First-principles data

Compound; Case; Theory; Remark; Result
Al(CH3)BrCl* on Al/Sc-terminated Al3Sc(111); -; rev-vdW-DF2; some starts fell apart, so it may be short-lived; "shortest bond from adsorbate Al to surface Al 2.64 Å; shortest bond from adsorbate Al to surface Sc 3.13 Å; shortest bond from adsorbate Br to surface Sc 2.88 Å; shortest bond from adsorbate Br to surface Al 2.96 Å; shortest bond from adsorbate Cl to surface Sc 2.63 Å; Al-Br bond length within the adsorbate 2.62 Å"
adsorbed Al(CH3)Cl on Al-terminated θ-CuAl2(001); -; rev-vdW-DF2; -; "shortest bond from adsorbate Al to surface Al 2.61 Å; shortest bond from adsorbate Cl to surface Al 2.38 Å; Al-C bond length within the adsorbate 1.97 Å; C-H bond length within the adsorbate 1.10 Å; Al-Cl bond length within the adsorbate 2.34 Å"
Al(CH3)3 on Al-terminated RuAl(100) with a preadsorbed CH3 density of 2.8 × 10¹⁴ cm⁻²; simulation cell of 1.07 nm² in the surface plane; rev-vdW-DF2; -; "shortest bond from adsorbate Al to surface Al 2.60 Å; shortest bond from adsorbate Al to surface Ru 2.69 Å; shortest bond from adsorbate C to surface Al 2.24 Å; longest Al-C bond length within the adsorbate 2.13 Å"